{"formula": "W3Co4Ag", "sg": "P3m1", "xc": "EAM (force field)", "remark": "without LO-TO splitting", "highest-frequency Γ mode without LO–TO splitting [1/cm]": 270}